DD-PBE0 on HSE06 geometries run on diamond cubic Si in #227, B_{Si}-Cr_{i} pair, charge 0, spin 5/2, about C3v symmetry, nucleus: Si with 4 Si at 2.34 to 2.36 Å, 4.81 Å from the atom with the most spin, mean of 3 alike (remark: the isotropic part lacks core polarization) finished: A_iso(²⁹Si) = -4.81 MHz, anisotropic HF interaction constant b for ²⁹Si (defined by A∥ = a + 2b) = -0.42 MHz
LDA run on polar Pca2₁ phase of Hf0.5Zr0.5O2 with 3.12 cat.% Ca and compensating vacancies on 1.56% of O sites, film orientation (111), biaxial strain +3%, one Zr16Hf15CaO63 SQS, switching path: uniform, polar ↔ spacer layer swap (remark: not checked against measurements) finished: energy of the polarization-reversed state with respect to the starting state, for a fixed dopant arrangement = 10.0 meV per formula unit, Psp (half the switching charge along c) = 44.2 μC/cm2
ωB97M-V/SMD//B3LYP-D4 run on third TS of the aqueous Si(OH)2F-OSiH3 + H2SO4 reaction (Si-O bond-breaking pathway, cluster model of SiO2), 3 further explicit waters, etchant at 1 mol/L, its parts already together, associative path; at this point: Si-O breaks finished: WBI(Si–O_leaving) = 0.22, q_IAO(central Si) = 1.96 e, net atomic charge of the leaving O from IAO population analysis = -0.86 e
r²SCAN on r²SCAN+rVV10 geometries run on bare NiSi(010), in the setting Pnma, whose b is the shortest axis, Cl atom (bonded to Si of the surface) of reacted GaCl3 (split into Cl2Ga (on Ni and Si) and Cl (on Si)), coverage 0.89 per nm² (remark: the thin slab distorts; the surface is metastable, as it has a lower form; other products may be lower) finished: ground-state QTAIM charge of Cl = -0.75 e, Q_Bader of Cl (final state, incl. core-hole charge) = -0.07 e, Bader electron gain ΔN of the adsorbate in response to core ionization (overestimates the transferred charge) = 0.41
rev-vdW-DF2 run on reaction SiH* → H* + Si* on Si/Ti-terminated C54-TiSi2(131) (axes a < b < c) finished: Si-H separation at the saddle point for the dissociating bond = 1.98 angstrom, magnitude of the TS imaginary frequency with the slab atoms held fixed = 592 cm⁻¹, q_ads(TS), net Bader charge = -0.49 e, ZPVE correction to the forward barrier height = -0.06 eV
RPBE//rev-vdW-DF2 run on the reaction IrF6* → IrF5* + F* on Ir(111) precovered with 7.8 Si per nm², 1.03 nm² cell (remark: the surface itself rearranges; further bonds break past the saddle) finished: transition-state energy relative to the gas-phase reactant = -3.51 eV
r²SCAN+rVV10 run on single layer of Ga2S3 adopting an α-In2Se3-type lattice, uniform polarization reversal at fixed lattice, starting with the fourfold metal below and sixfold above, s is the path length over all atoms (remark: not checked against measurements) finished: energy relative to the start at s = 2.01 Å = 92.1 meV per 5-atom cell
r²SCAN run on S substituting for Si at the Σ3 (112)[1-10] symmetric tilt grain boundary in fluorite CoSi2, one solute atom per 1.04 nm² (remark: not checked against measurements; may not be fully relaxed; the fracture surfaces are metastable) finished: solute-induced change in the work of separation per solute atom in the Rice-Wang model, solute staying where cleavage leaves it (negative = embrittling) = -1.49 eV, change in the Griffith work of interfacial separation due to the solute (solute left at the site where cleavage finds it) = -0.23 J/m², segregation energy at the free surface without solute redistribution after cleavage, zero at a substitutional site in bulk CoSi2 (negative = segregates) = -1.72 eV
HSE run on vanadium substitutional V_Zr in free-standing ML 1T-ZrS2 (remark: such values missed their lab check) finished: ε(+2/0) − Ev = 0.22 eV, Ec − ε(+2/0) = 1.83 eV, (+2/0) charge transition level relative to the vacuum level = -6.89 eV
HSE run on α-quartz SiO2 in #154, Ir_{Si}, charge +2, spin 1/2, about C2 symmetry, nucleus: O with 2 Si at 1.58 to 1.63 Å, 3.89 Å from the atom with the most spin, mean of 2 alike finished: a_iso(¹⁷O) = -0.19 MHz, electron–nuclear dipolar coupling constant T for ¹⁷O (A∥ = A_iso + 2T) = -0.91 MHz, ¹⁷O CQ = -5.54 MHz, η_EFG = 0.27, site spin magnetisation (Voronoi-cell integration) = 0.004 electrons, integrated p spin density inside the atomic PAW sphere = 0.004 electrons
DD-RSH-CAM run on w-AlN, Co_{i} (remark: a lower state may be missing; less sure for a partly filled d or f shell; this method missed its lab check) finished: ε(+2/+1) − Ev = 2.77 eV, Ec − ε(+2/+1) = 3.62 eV
ωB97X-D3(BJ) run on the transition state of the gas-phase ligand exchange NbH3Cp2 + Al(CH3)3 → NbH2(CH3)Cp2 + AlH(CH3)2, singlet path finished: length of the breaking Nb–H bond = 2.37 angstrom, Mayer bond order of the breaking Nb–H bond = 0.33, length of the breaking Al–C bond = 2.04 angstrom, Mayer bond order of the breaking Al–C bond = 0.83, d(Nb–C) of the forming bond = 3.03 angstrom, Mayer bond index for the forming Nb-C bond = 0.27
r²SCAN + Boltzmann transport with electron-phonon scattering run on hexagonal ZrP in #194 (remark: this method missed its lab check) finished: phonon-limited electrical resistivity along a at 295 K = 24.9 μΩ-cm, electron-phonon resistivity at 295 K along [001] = 42.8 μΩ-cm, electron-phonon resistivity ρe-ph at 295 K (inverse of the orientationally averaged conductivity) = 28.9 μΩ-cm, electron mean free path λ at 295 K, from the ρλ product and the phonon-limited resistivity = 8.63 nm
ωB97X-D3(BJ) run on association complex formed by RhCl(CO)2 and SiH(CH3)3 in the gas phase before they exchange ligands to yield RhH(CO)2 and SiCl(CH3)3, singlet state finished: interatomic distance R(Rh-Cl) for the bond cleaved during the reaction = 2.32 angstrom, Mayer bond order of the Rh–Cl bond broken in the reaction = 0.74, interatomic distance R(Si-H) for the bond cleaved during the reaction = 1.61 angstrom, Mayer bond order of the Si–H bond broken in the reaction = 0.51, Rh-H internuclear distance for the bond formed in going from reactants to products = 1.69 angstrom, Mayer bond order (MBO) of the Rh–H bond created during the reaction = 0.41
HSE06 on r²SCAN geometries run on amorphous InGaZnO4 cooled from the melt at 3 K/ps, O atom (bonded to 1 In, 1 Ga and 2 Zn; 3.60 Å from the defect) at an O vacancy (charge +2; the missing O was bonded to 1 In and 2 Ga; nearest metals Ga at 2.2 Å, In at 2.5 Å, Ga at 2.7 Å, Ga at 3.2 Å and In at 3.7 Å) (remark: such values missed their lab check; a learned potential made the glass; includes a lasting rearrangement of the glass) finished: C_Q(¹⁷O) = -3.16 MHz
r²SCAN-D4//ωB97X-D3(BJ) run on intermediate formed when Co(CH2CHCH2)(CO)3 undergoes gas-phase ligand exchange with AlCl3 to yield CoCl(CO)3 and Al(CH2CHCH2)Cl2, total spin 0, having both the existing and the new bonds (remark: not checked against measurements) finished: enthalpy relative to the separated reactants at 298 K = -18.6 kJ mol⁻¹